{"formula": "(101) face of alpha-cristobalite SiO₂ with 2.4 O-bound trimethylsilyl groups and 2.4 OH groups per square nanometre", "case": "C atom (in C10H10Ni; bonded to H and 2 C, and to Si of the surface) of reacted NiCp2 (turned into C11H13Ni (with CH3 from the slab, on Si)), coverage 0.61 per nm²", "xc": "PBEsol ΔSCF on r2SCAN+rVV10 geometries", "remark": "its lab check passed, but had no case like this; one of several forms of this termination; other products may be lower", "BE(C 1s) relative to E_vac of the surface prior to adsorption (single-line experimental calibration) [eV]": 288.65}
{"formula": "pristine monoclinic HfO₂(1̄11)", "case": "C atom (in C3H5O2; bonded to 2 H and 2 C) of reacted EtCOOH (split into C3H5O2 (on Hf) and H (on O)), coverage 0.76 per nm²", "xc": "PBEsol ΔSCF on r2SCAN+rVV10 geometries", "remark": "its lab check passed, but had no case like this; other products may be lower", "BE(C 1s) relative to E_vac of the surface prior to adsorption (single-line experimental calibration) [eV]": 290.49}
{"formula": "hydroxylated α-Al₂O₃(0001) (15.3 bridging OH/nm²)", "case": "C atom (in C4H10AlO4; bonded to 3 H and Al) of the adsorbed product of the step O-AlMe(OiPr)* + O3 → O-AlMe(OCMe2-OOOH)* (earlier: AlMe2(OiPr) monomer binds at O-H and loses Me as CH4), coverage 0.73 per nm²", "xc": "PBEsol ΔSCF on r2SCAN+rVV10 geometries", "remark": "its lab check passed, but had no case like this; the product may have lower forms", "BE(C 1s) relative to E_vac of the surface prior to adsorption (single-line experimental calibration) [eV]": 287.43}
{"formula": "β-Si₃N₄ (0001) with surface densities of 6.0 nm⁻² for NH₂ and 6.0 nm⁻² for NH", "case": "C atom (in a molecule with no bond to the surface; bonded to 2 H, N and C) of intact adsorbed (3-aminopropyl)triethoxysilane, coverage 0.67 per nm²", "xc": "r2SCAN ΔSCF on r2SCAN+rVV10 geometries", "remark": "its lab check passed, but had no case like this", "BE(C 1s) relative to E_vac of the surface prior to adsorption (single-line experimental calibration) [eV]": 289.97}
{"formula": "clean (0001) surface of ruthenium", "case": "C atom (bonded to H and 2 C, and to Ru of the surface) of intact adsorbed 2,2,6,6-tetramethyl-3,5-heptanedione (enol), coverage 0.63 per nm²", "xc": "RPBE ΔSCF on r2SCAN+rVV10 geometries", "remark": "its lab check passed, but had no case like this", "C 1s binding energy (referenced to the Fermi level, calibrated to one measured line) [eV]": 284.21}
{"formula": "p(2×2)-O/Ir(111) (0.25 ML, fcc hollow)", "case": "C atom (bonded to 3 H and N; one of 2 alike) of intact adsorbed SiH3(NMe2), coverage 0.98 per nm²", "xc": "PBEsol ΔSCF on r2SCAN+rVV10 geometries", "remark": "its lab check passed, but had no case like this; at best metastable, as a reacted form is lower", "C 1s binding energy (referenced to the Fermi level, calibrated to one measured line) [eV]": 285.04}